Calculated properties

When the (010) facet of Ba₂SrWO₆ (C2/m, No. 12) (9.0-Å-thick slab) is calculated with HSE, the specific surface energy is 0.95 J/m^2.
When a sodium atom occupying a calcium lattice site (Na_Ca) in Ca₃AlO (Pm3̄m, No. 221) (1 out of 24) is calculated with HSE (remark: doubtful: it includes the strain energy of another functional's geometry), the ΔE_sub is 1.22 eV.
When the (110) surface of Zr2AuAg (P4mm) (7.4 Å film) is calculated with GGA-PBEsol, the density of states within about 0.2 eV of the Fermi energy is 0.901 states/eV per atom.
When the (010) surface of TiPdSi (Pnma) (7.5 Å film) is calculated with r²SCAN, the specific surface energy is 2.35 J/m^2.